Simulation summary

Measurements on ZnTe (F-43m) find a density of 5.6 g/cm³. Measurements on ZnTe (ZnS type, F-43m) find a cohesive energy of 109 kcal/mol (atomization enthalpy at 298 K, thermochemical cycle). r2SCAN+rVV10 predicts that zinc telluride (ZnTe) (P6₄22) has a density of 6.29 g/cc, a formation energy with respect to competing phases of 141 meV per atom and a cohesive energy of 2.49 eV/atom. DFT (r2SCAN) predicts that Cu₆YSi₂ (I4/mmm) has a density of 7.04 g/cc, a formation energy with respect to competing phases of 34 meV per atom, a cohesive energy of 4.41 eV/atom and a density of states at the Fermi energy of 0.28 per eV per atom. B3LYP gives Ba7BiW8O32 (P1) a density of 6.23 g/cc and a formation energy with respect to competing phases of 30 meV per atom. r2SCAN+rVV10 predicts that CuThPO (P4/nmm) has a density of 9.13 g/cc, a formation energy with respect to competing phases of -54 meV per atom, a cohesive energy of 6.43 eV/atom and a density of states at the Fermi energy of 0.04 per eV per atom.